First-principles data

compound & space group & system & method & result \\
\hline
SrMgSi & Pnma & uniaxial strain ε = +2% along [100] & DFT (r2SCAN) & volume 25.6 Å³/atom \\
La$_{4}$Zn$_{4}$Mg$_{3}$In & Pm & - & HISS & computed band-gap energy 0.00 eV \\